1. cubic MgY3S (space group Pm-3m): LDA ΔH_f -0.83 eV per atom
2. rhombohedral SrCaNBr (space group R-3m): GGA-PBEsol ΔH_f -1.47 eV per atom
3. trigonal Cd4STe3 (space group P3m1): PET-MAD-S 1.6 (machine-learned potential) ΔH_f -0.60 eV per atom
4. rhombohedral Cu3VSe3Te (space group R3m): HSE ΔH_f -0.55 eV per atom
5. tetragonal MnFeZn4 (space group P4/mmm): HSE (remark: doubtful) ΔH_f -0.02 eV per atom
6. triclinic NaLiNi2O4 (space group P-1): HSE ΔH_f -1.41 eV per atom
7. In4AlNSb4 (space group R3m): PET-OMat-S (machine-learned potential) ΔH_f 0.11 eV per atom
8. monoclinic Cs2NaTaTe2Se2 (space group C2): PET-OMat-S (machine-learned potential) ΔH_f -0.94 eV per atom
9. monoclinic Y3Sc2InN6 (space group C2/m): optB86b-vdW (remark: doubtful: it includes the strain energy of another functional's geometry) ΔH_f -1.62 eV per atom
10. tetragonal TiAu2 (space group I4/mmm): LDA ΔH_f -0.50 eV per atom
11. rhombohedral La2MnNiO6 (space group R-3): HSE ΔH_f -2.69 eV per atom
12. monoclinic In2Al2NP3 (space group C2): vdW-DF3-opt2 ΔH_f -0.45 eV per atom
13. monoclinic BaSrLa2F10 (space group C2): r²SCAN ΔH_f -4.34 eV per atom
14. HgMg3STe3 (space group P3m1): r²SCAN ΔH_f -0.94 eV per atom
15. tetragonal HfTiIr4Zn2 (space group P4/mmm): PET-OMat-S (machine-learned potential) ΔH_f -0.71 eV per atom
16. trigonal Sr3ZrAl2O9 (space group P-3m1): GGA-PBEsol ΔH_f -2.91 eV per atom